DFT results

When CoVCl4 (Cmcm) is calculated with r2SCAN+rVV10, the net spin moment is 0.00 μB/atom.

We ran GGA-PBE on tetragonal arsenic (As) (I4/mmm, No. 139) and found that its net spin moment is 0.00 μB/atom.

When tetragonal Hg₉Ce₂Li₃ (P-4m2, No. 115) is calculated with GGA-PBE, the net spin moment is 0.00 μB/atom.

We ran r2SCAN+U on rhombohedral CoHfB₂O₆ (R-3, No. 148) and found that its net spin moment is 0.00 μB/atom.

We ran r²SCAN on monoclinic AlFe₂Cu₃O₆ (C2/m, No. 12) and found that its net spin moment is 0.00 μB/atom.

When KCu4Te4 (Pmma) is calculated with r²SCAN, the net spin moment is 0.00 μB/atom.

We ran r²SCAN on monoclinic NbScS₂ (P2₁/m, No. 11) and found that its net spin moment is 0.00 μB/atom.

When orthorhombic CaSiP (Cmcm, No. 63) is calculated with r²SCAN, the net spin moment is 0.00 μB/atom.

When LiSrInP2 (P21/c) is calculated with GGA-PBE, the net spin moment is 0.00 μB/atom.

When monoclinic Pt₃Li₂S₄ (P2₁/c, No. 14) is calculated with r2SCAN+rVV10, the net spin moment is 0.00 μB/atom.

When orthorhombic Sr₂RaCl₆ (Immm, No. 71) is calculated with r2SCAN+rVV10, the net spin moment is 0.00 μB/atom.

We ran r2SCAN+rVV10 on triclinic SnCu₂Br₆ (P-1, No. 2) and found that its net spin moment is 0.00 μB/atom.